Computed values

Crystal & Symmetry & Case & Method & Remark & Result \\
\hline
PtPd$_{3}$Ga$_{4}$ & R3, rhombohedral & - & optPBE-vdW & - & density of states within about 0.4 eV of the Fermi energy 0.267 states/eV per atom \\
HfRu$_{2}$Si$_{2}$ & I4/mmm, tetragonal & - & PBEsol & - & density of states within about 0.4 eV of the Fermi energy 0.412 states/eV per atom \\
Zr$_{4}$C$_{2}$PSe & P-6m2, hexagonal & - & PBEsol & - & density of states within about 0.4 eV of the Fermi energy 0.369 states/eV per atom \\
Hf2Nb2Ta3TiC8 & P1 & - & HSE06 & - & density of states within about 0.4 eV of the Fermi energy 0.248 states/eV per atom \\
TiCr$_{2}$ & Fd-3m, cubic & point defect Cu$_\text{Cr}$, sublattice concentration 1/16 & r2SCAN & - & density of states within about 0.4 eV of the Fermi energy 0.762 states/eV per atom \\
PtCuAl$_{6}$ & Pmmm, orthorhombic & point defect Cd$_\text{Al}$ (site 1 of 3), sublattice concentration 1/24 & r2SCAN & - & density of states within about 0.4 eV of the Fermi energy 0.353 states/eV per atom \\
Ni$_{4}$CuIn & F-43m, cubic & neutral point defect N$_\text{i}$, 24-atom simulation cell & PBEsol & not the ground state; doubtful & density of states within about 0.4 eV of the Fermi energy 0.970 states/eV per atom \\
Ba$_{4}$Sn$_{2}$Bi$_{5}$ & P2/m, monoclinic & - & PBEsol & - & density of states within about 0.4 eV of the Fermi energy 0.481 states/eV per atom \\
Ni$_{3}$In & P6$_{3}$/mmc, hexagonal & - & PBEsol & - & density of states within about 0.4 eV of the Fermi energy 1.182 states/eV per atom; spin polarisation near the Fermi level -18.61 %; largest atomic spin magnetic moment 0.176 μ_B \\
La5Co2Te & Fmmm & - & r2SCAN & doubtful: this method may have relaxed the cell to another structure than the given one & density of states within about 0.4 eV of the Fermi energy 0.968 states/eV per atom \\
Ti$_{3}$Nb$_{2}$Ru$_{6}$Al & Pmm2, orthorhombic & point defect Ta$_\text{Ti}$ (next to 8 Ru), sublattice concentration 1/6 & SOGGA & doubtful: the average over energy may be far from the value at the Fermi level itself, and can even change the other way & density of states within about 0.4 eV of the Fermi energy 0.674 states/eV per atom \\
Ta$_{3}$B$_{2}$ & P4/mbm, tetragonal & point defect Zn$_\text{Ta}$ (6-fold site), sublattice concentration 1/18 & r2SCAN+rVV10 & - & density of states within about 0.4 eV of the Fermi energy 0.306 states/eV per atom \\
Ca$_{2}$Co$_{3}$O$_{8}$ & C2/m, monoclinic & point defect Fe$_\text{Co}$ (site 1 of 2), sublattice concentration 1/6 & HSE06 & - & density of states within about 0.4 eV of the Fermi energy 0.083 states/eV per atom; spin polarisation near the Fermi level -99.96 %; cell spin magnetic moment 7 μ_B; largest atomic spin magnetic moment 2.750 μ_B \\
MgLa$_{2}$Zn$_{3}$In$_{4}$ & C222, orthorhombic & point defect Ag$_\text{In}$ (site 2 of 3), sublattice concentration 1/12 & HSE06 & - & density of states within about 0.4 eV of the Fermi energy 0.307 states/eV per atom \\
ScMnRuSi$_{2}$ & I-4m2, tetragonal & neutral point defect Va$_\text{Si}$, 25-atom simulation cell & r2SCAN & - & density of states within about 0.4 eV of the Fermi energy 0.514 states/eV per atom; spin polarisation near the Fermi level -1.92 %; cell spin magnetic moment 15.44 μ_B; largest atomic spin magnetic moment 3.479 μ_B \\
Mg$_{4}$FePt$_{5}$Pd$_{4}$ & Cm, monoclinic & dopant pair: middle & PBEsol & - & density of states within about 0.4 eV of the Fermi energy 0.622 states/eV per atom; spin polarisation near the Fermi level -23.94 %; cell spin magnetic moment 7.146 μ_B; largest atomic spin magnetic moment 3.117 μ_B; pairwise interaction energy ΔE$_{int}$ (positive = repulsive) 0.946 eV \\
Zr$_{6}$GaBi$_{2}$ & P-62m, hexagonal & neutral point defect Zr$_\text{Bi}$, 27-atom simulation cell & N12 & - & density of states within about 0.4 eV of the Fermi energy 0.772 states/eV per atom \\
La$_{8}$As$_{3}$P$_{3}$N & R-3m, rhombohedral & - & BLYP & - & density of states within about 0.4 eV of the Fermi energy 0.580 states/eV per atom \\
strontium copper oxychloride & I4/mmm, tetragonal & point defect Te$_\text{Cl}$, sublattice concentration 1/10 & HSEsol & doubtful & density of states within about 0.4 eV of the Fermi energy 0.119 states/eV per atom \\
Pd$_{5}$SnSi & P4/mmm, tetragonal & point defect Al$_\text{Si}$, sublattice concentration 1/4 & r2SCAN & - & density of states within about 0.4 eV of the Fermi energy 0.218 states/eV per atom \\
Y$_{6}$As$_{2}$PTe$_{3}$ & P-1, triclinic & neutral point defect P$_\text{i}$, 36-atom simulation cell & HSE06 & - & density of states within about 0.4 eV of the Fermi energy 0.270 states/eV per atom \\
potassium vanadium antimonide & P6/mmm, hexagonal & - & optB88-vdW & - & density of states within about 0.4 eV of the Fermi energy 0.625 states/eV per atom \\
Zr$_{5}$TaN$_{6}$ & Pm, monoclinic & point defect As$_\text{N}$ (next to 1 Ta and 5 Zr), sublattice concentration 1/12 & OFR2 & - & density of states within about 0.4 eV of the Fermi energy 0.340 states/eV per atom \\
Fe$_{3}$Pd$_{5}$ & P4/mmm, tetragonal & point defect Cu$_\text{Fe}$ (site 1 of 2), 16.7% Cu doping & OFR2 & - & density of states within about 0.4 eV of the Fermi energy 0.697 states/eV per atom; spin polarisation near the Fermi level -47.78 %; cell spin magnetic moment 18.32 μ_B; largest atomic spin magnetic moment 3.262 μ_B \\
IrRh$_{6}$Zn & P4/mmm, tetragonal & point defect Ag$_\text{Rh}$ (next to 4 Ir and 8 Rh), sublattice concentration 1/24 & r2SCAN & - & density of states within about 0.4 eV of the Fermi energy 0.970 states/eV per atom \\
ordered In$_{2}$Se$_{0.5}$S$_{0.5}$ & Pm, monoclinic & - & HSE06 & - & density of states within about 0.4 eV of the Fermi energy 0.197 states/eV per atom; ΔE$_{mix}$ vs. Cmcm In$_{2}$Se and Cmcm In$_{2}$S 5.219 meV/atom \\
TiPt$_{6}$Ga & P4/mmm, tetragonal & point defect Au$_\text{Pt}$ (next to 2 Ga, 8 Pt and 2 Ti), sublattice concentration 1/24 & PBEsol & - & density of states within about 0.4 eV of the Fermi energy 0.450 states/eV per atom \\
GaAl$_{3}$N$_{2}$SbAs & Cm, monoclinic & - & AM05 & - & density of states within about 0.4 eV of the Fermi energy 0.264 states/eV per atom \\
Hf6PtAl2 & P-62m & neutral Hf vacancy (12-fold site), 27-atom cell & HSE06 & - & density of states within about 0.4 eV of the Fermi energy 0.615 states/eV per atom \\
NiAs-type niobium monosulfide & P6$_{3}$/mmc, hexagonal & point defect Te$_\text{S}$, sublattice concentration 1/18 & HSE06 & - & density of states within about 0.4 eV of the Fermi energy 0.500 states/eV per atom \\
WPd7 & I4/mmm & - & TM & - & density of states within about 0.4 eV of the Fermi energy 0.839 states/eV per atom \\
Ca$_{3}$Ir$_{2}$Si$_{4}$ & C2/m, monoclinic & neutral point defect Ir$_\text{Ca}$ (15-fold site), 27-atom simulation cell & HSE06 & - & density of states within about 0.4 eV of the Fermi energy 0.299 states/eV per atom \\